{"formula": "As dangling bond (backed by two Ga and one As) with S in place of the As near the interface of Al2O3 on As-terminated GaAs(001)", "case": "within GaAs at 1.2 Å from interface 2, formed by Al2O3 and the lower GaAs(001) surface terminated by arsenic", "xc": "HSE06", "remark": "one site in one model; this method missed its lab check", "trap energy ET − EV for the 0/-1 transition, with respect to the GaAs valence band [eV]": 0.92, "trap energy ET − EV for the -1/-2 transition, with respect to the GaAs valence band [eV]": 0.95}